{"formula": "m-ZrO₂(1̄11) hydroxylated with 4.5 bridging OH nm⁻²", "case": "bis(ethylcyclopentadienyl)ruthenium adsorbed on a full inhibitor layer of 3-hexyne (bound by hexyne + H* → C6H11*; 3.0 per nm²), supercell area of 1.33 nm²", "xc": "transition-state theory on rev-vdW-DF2//r2SCAN+rVV10", "remark": "not checked against measurements; with estimated vibrations", "log10 of the rate constant of molecular desorption in s⁻¹ (150 °C)": 11.9}
{"formula": "a-Al₂O₃ with an OH site density of 7.2 sites/nm²", "case": "H2 adsorbed on a full inhibitor layer of CF3COOH (bound by CF3COOH + OH* → C2O2F3* + H2O; 3.6 per nm²), supercell area of 1.11 nm²", "xc": "transition-state theory on ωB97M-V//r2SCAN+rVV10", "remark": "r2SCAN+rVV10 missed its lab check on layers' densities and losses; one patch of a glass that a learned potential made; the slab has a lower form", "log10 of the rate constant of molecular desorption in s⁻¹ (150 °C)": 12.8, "log10 of the rate constant of molecular desorption in s⁻¹ (250 °C)": 13.0, "log10 of the rate constant of molecular desorption in s⁻¹ (350 °C)": 13.1, "log10 of the rate constant of molecular desorption in s⁻¹ (450 °C)": 13.1}
{"formula": "methylated a-SiO₂ (SiOCH model) with 2.8 Si-CH₃ and 1.4 OH per nm²", "case": "H2 adsorbed on a full inhibitor layer of butyl(dimethylamino)dimethylsilane (bound by SiMe2(nBu)(NMe2) + H* → SiC6H15* + C2H7N; 0.7 per nm²), supercell area of 1.45 nm²", "xc": "transition-state theory on rev-vdW-DF2//r2SCAN+rVV10", "remark": "r2SCAN+rVV10 missed its lab check on layers' densities and losses; one patch of a glass that a learned potential made; the slab may have a lower form", "log10 of the rate constant of molecular desorption in s⁻¹ (150 °C)": 11.2, "log10 of the rate constant of molecular desorption in s⁻¹ (250 °C)": 11.1, "log10 of the rate constant of molecular desorption in s⁻¹ (350 °C)": 11.0, "log10 of the rate constant of molecular desorption in s⁻¹ (450 °C)": 10.9}
{"formula": "bare Mo(110)", "case": "bis(diethylamino)silane adsorbed on a full inhibitor layer of (dimethylamino)trimethylsilane (bound by SiMe3(NMe2) → SiC5H14N* + ½ H2; 2.0 per nm²), 1.54 nm² cell", "xc": "transition-state theory on optB88-vdW//r2SCAN+rVV10", "remark": "not checked against measurements; with estimated vibrations", "log10 of the rate constant of molecular desorption in s⁻¹ (150 °C)": 10.9, "log10 of the rate constant of molecular desorption in s⁻¹ (250 °C)": 12.4}
{"formula": "Mo native oxide, modeled as a-MoO₃ with 4.1 OH/nm²", "case": "H2 adsorbed, supercell area of 1.46 nm²", "xc": "transition-state theory on optB88-vdW//r2SCAN+rVV10", "remark": "not checked against measurements; one patch of a glass that a learned potential made", "log10 of the rate constant of molecular desorption in s⁻¹ (150 °C)": 12.8, "log10 of the rate constant of molecular desorption in s⁻¹ (250 °C)": 12.9, "log10 of the rate constant of molecular desorption in s⁻¹ (350 °C)": 13.0, "log10 of the rate constant of molecular desorption in s⁻¹ (450 °C)": 13.0}
{"formula": "amorphous Ta2O5 with 4.7 OH per nm²", "case": "tricarbonyl(trimethylenemethane)ruthenium adsorbed on a full inhibitor layer of aniline (bound by aniline + OH* → C6H6N* + H2O; 3.9 per nm²), 1.27 nm² cell", "xc": "transition-state theory on optB88-vdW//r2SCAN+rVV10", "remark": "not checked against measurements; one patch of a glass that a learned potential made; the slab has a lower form; with estimated vibrations", "log10 of the rate constant of molecular desorption in s⁻¹ (150 °C)": 10.1, "log10 of the rate constant of molecular desorption in s⁻¹ (250 °C)": 11.5, "log10 of the rate constant of molecular desorption in s⁻¹ (350 °C)": 12.5}
{"formula": "clean Co(0001) surface", "case": "tricarbonyl(trimethylenemethane)ruthenium adsorbed on a full inhibitor layer of butanethiol (bound by BuSH → C4H9S* + ½ H2; 6.1 per nm²), less one molecule per cell,, supercell area of 1.47 nm²", "xc": "transition-state theory on optB88-vdW//r2SCAN+rVV10", "remark": "not checked against measurements; with estimated vibrations", "log10 of the rate constant of molecular desorption in s⁻¹ (150 °C)": 12.9}
{"formula": "bare Ru(0001)", "case": "HfCl4 adsorbed on a full inhibitor layer of butanethiol (bound by BuSH → C4H9S* + ½ H2; 5.7 per nm²), 1.57 nm² cell", "xc": "transition-state theory on optB88-vdW//r2SCAN+rVV10", "remark": "not checked against measurements; with estimated vibrations", "log10 of the rate constant of molecular desorption in s⁻¹ (150 °C)": 12.1, "log10 of the rate constant of molecular desorption in s⁻¹ (250 °C)": 13.0}
{"formula": "a-Si₃N₄ with 4.3 NH₂/nm² and 4.3 NH/nm²", "case": "tetrakis(dimethylamido)hafnium adsorbed on a full inhibitor layer of butyltrihydroxysilane (bound by Si(nBu)(OH)3 + NH2* → SiC4H11O3* + NH3; 3.4 per nm²), supercell area of 1.16 nm²", "xc": "transition-state theory on rev-vdW-DF2//r2SCAN+rVV10", "remark": "not checked against measurements; one patch of a glass that a learned potential made; the slab has a lower form; with estimated vibrations", "log10 of the rate constant of molecular desorption in s⁻¹ (150 °C)": 12.5}
{"formula": "bare TiN(100)", "case": "tricarbonyl(2,3-dimethylbutadiene)ruthenium adsorbed on a full inhibitor layer of pyridine (bound by pyridine → C5H4N* + ½ H2; 4.5 per nm²), 1.78 nm² cell", "xc": "transition-state theory on optB88-vdW//r2SCAN+rVV10", "remark": "not checked against measurements; its electronic state is in doubt; with estimated vibrations", "log10 of the rate constant of molecular desorption in s⁻¹ (150 °C)": 11.9}
{"formula": "clean W(110) surface", "case": "HfI4 adsorbed on a full inhibitor layer of butylphosphonic acid (bound by BuPO3H2 → PC4H10O3* + ½ H2; 5.4 per nm²), supercell area of 1.48 nm²", "xc": "transition-state theory on rev-vdW-DF2//r2SCAN+rVV10", "remark": "not checked against measurements; with estimated vibrations", "log10 of the rate constant of molecular desorption in s⁻¹ (150 °C)": 12.4}
{"formula": "4H-SiC(0001) with 1 ML of H (one atop each surface Si)", "case": "tetrakis(dimethylamido)hafnium adsorbed, supercell area of 0.98 nm²", "xc": "transition-state theory on optB88-vdW//r2SCAN+rVV10", "remark": "not checked against measurements; on the hexagonally stacked one of this polytype's two terraces", "log10 of the rate constant of molecular desorption in s⁻¹ (150 °C)": 10.4, "log10 of the rate constant of molecular desorption in s⁻¹ (250 °C)": 12.1}
{"formula": "H-passivated Si(100)-2×1 with each dimer atom bonded to one H", "case": "TiBr4 adsorbed, supercell area of 1.18 nm²", "xc": "transition-state theory on optB88-vdW//r2SCAN+rVV10", "remark": "not checked against measurements", "log10 of the rate constant of molecular desorption in s⁻¹ (150 °C)": 11.7, "log10 of the rate constant of molecular desorption in s⁻¹ (250 °C)": 12.7}
{"formula": "clean Cu(111) surface", "case": "tricarbonyl(2,3-dimethylbutadiene)ruthenium adsorbed on a full inhibitor layer of acetic acid (bound by AcOH → C2H3O2* + ½ H2; 6.7 per nm²), less one molecule per cell,, supercell area of 1.48 nm²", "xc": "transition-state theory on r2SCAN+rVV10", "remark": "not checked against measurements; the inhibitors move aside, over an unknown barrier; with estimated vibrations", "log10 of the rate constant of molecular desorption in s⁻¹ (150 °C)": 12.2}
{"formula": "H-passivated Ge(100)-2×1 with each dimer atom bonded to one H", "case": "SiH3Cl adsorbed, supercell area of 1.28 nm²", "xc": "transition-state theory on optB88-vdW//r2SCAN+rVV10", "remark": "not checked against measurements", "log10 of the rate constant of molecular desorption in s⁻¹ (150 °C)": 12.5, "log10 of the rate constant of molecular desorption in s⁻¹ (250 °C)": 13.0}
{"formula": "a-WO₃ surface (4.1 OH nm⁻²) representing the native oxide of tungsten", "case": "bis(ethylcyclopentadienyl)ruthenium adsorbed on a full inhibitor layer of (dimethylamino)trimethylsilane (bound by SiMe3(NMe2) + H* → SiC3H9* + C2H7N; 2.7 per nm²), supercell area of 1.46 nm²", "xc": "transition-state theory on rev-vdW-DF2//r2SCAN+rVV10", "remark": "not checked against measurements; one patch of a glass that a learned potential made; with estimated vibrations", "log10 of the rate constant of molecular desorption in s⁻¹ (150 °C)": 12.3}